DFT results

Within r²SCAN, BaMgO₂ (Pnma, orthorhombic) is found to have a bulk modulus of 76 GPa.
CoFeSc2GaO7 (P63mc) was studied in r²SCAN+U, where its density equals 4.73 g/cm³ and its energy above competing phases equals 39 meV/atom.
SbO2 (P-6m2) was studied in r²SCAN, where its formation energy equals -1.28 eV per atom. When Sb2O4 (orthorhombic, Pna21) is measured, the formation enthalpy is -214 kcal/mol (298 K).
Within r²SCAN+rVV10, Bi₂GeSe₅ (P2₁/m, monoclinic) is found to have a calculated band gap of 0.00 eV.